Calculated properties

SrHPO4 (strontium monohydrogen phosphate) [P1, no. 1] by r2SCAN+rVV10 => calculated minimum vertical gap between the valence and conduction bands 5.98 eV
MoNi4Be5 [P4/mmm, no. 123] by DFT (r2SCAN) => cell volume per atom 9 Å^3/atom
Na8Li3Au5O8 [Pm, no. 6] by r2SCANh => ΔEf -1.2 eV/atom
YCCl [C2/m, no. 12] by DFT (PBE) => net magnetic moment μ 0.0 Bohr magnetons per atom
Ti4H7 [P-43m, no. 215] by DFT (PBE) => cell volume per atom 8 Å^3/atom
LiGaVO4 [C2/c, no. 15] by r2SCAN+U => cell volume per atom 10 Å^3/atom
Na3ZrCl6F [P63mc, no. 186] by DFT (r2SCAN) => cell volume per atom 23 Å^3/atom
Rb2MnI6 [Fm-3m] by DFT (PBE) => theoretical density 4.33 g/cm^3, cohesive energy of the solid 2.31 eV/atom
AlV2S4 [I41/amd, no. 141] by DFT (r2SCAN) => ΔEf -1.3 eV/atom
Sm3ZrBi5 [P63/mcm, no. 193] by PBEsol with Hubbard-I f levels => calculated Eg in the Hubbard-I limit (zero or 4f-level-limited) 0.0 eV
Na2Sr2AsCl3 [R-3m, no. 166] by r2SCAN+rVV10 => net magnetic moment μ 0.0 Bohr magnetons per atom
Tm2MgPt2 [P4/mbm, no. 127] by DFT (PBE) => ΔEf -1.1 eV/atom
TbMnO4 [I41/amd, no. 141] by r2SCAN+U => theoretical density 5.83 g/cm^3, energy above the convex hull of competing phases 117 meV per atom
V3O4 [I41md, no. 109], transition: Néel by r2SCAN linear response => θCW (linear response) -97 K, magnon band width W_mag (linear-response method) 236 meV
K2Cu2TiS4 [C222, no. 21] by r2SCAN+rVV10 => ΔEf -1.2 eV/atom
TiGeSiO6 [I212121, no. 24] by hybrid DFT (HSE06) => calculated bandgap 5.9 eV